{"formula": "V_O + N near the interface of a-HfO2 on a-InGaZn4O7", "case": "0.9 Å into the a-InGaZn4O7 from interface 2", "xc": "HISS", "remark": "one site in one model; a metastable level in HSE06; includes a wider rearrangement of the stack; the same calculation in HSE06 missed its lab check", "thermodynamic transition level ε(+3/+2) relative to the valence band maximum of amorphous InGaZn4O7 [eV]": 2.35}